Simulation summary

- a shorted capacitor of polar (Pca21) ZrO2 (111) between Ru(0001) electrodes, 6 cation planes thick, hcp Ru strained to fit the film, abrupt single-domain model, polarization counted from cubic fluorite, with 1/2 N added for each outermost cation at its top interface, polarized away from the top interface: PBEsol with a finer k-mesh on r2SCAN+rVV10 geometries (remark: not checked against measurements; includes any change in the interface's reconstruction) energy relative to the stoichiometric interface (N2 reference at 0 K, uncorrected) -0.51 eV per N added
- ferroelectric orthorhombic (Pca2_1) Hf0.5Zr0.5O2(001) sandwiched between short-circuited Si-terminated CoSi2(001) electrodes, 8 cation planes thick, ordered alloy, fluorite-type CoSi2 strained to fit the film, abrupt single-domain model, polarization counted from cubic fluorite, with 1/2 N added for each outermost cation at its top interface, polarized toward the top interface: LDA on r2SCAN+rVV10 geometries (remark: not checked against measurements; the electrode is strained by up to 5.1%; includes any change in the interface's reconstruction) energy relative to the stoichiometric interface (N2 reference at 0 K, uncorrected) -1.04 eV per N added
- wurtzite Al0.67Sc0.33N(0001) film sandwiched between two Mo(110) electrodes under short-circuit boundary conditions, 8 cation planes thick, ordered alloy with zigzag chains of the rarer cation, bcc Mo strained to fit the film, abrupt single-domain model, with 1/3 N added for each outermost cation at its top interface, polarized away from the top interface: PBEsol on r2SCAN+rVV10 geometries (remark: not checked against measurements; an electrode reconstructed; includes any change in the interface's reconstruction) energy relative to the stoichiometric interface (N2 reference at 0 K, uncorrected) -1.12 eV per N added